{"compound": "amorphous SiO2 of ordinary density, built by bond switching", "system": "one HF molecule, at one cell's lowest site, centred 2.6 Å from the nearest atom of the undisturbed glass, closest contact H to O 1.66 Å", "method": "PBE0-D3(BJ) on r2SCAN+rVV10 geometries", "remark": "not checked against measurements; the glass is a bond-switching model", "E_sol (vs. free gas, < 0 if bound) [eV]": -0.50}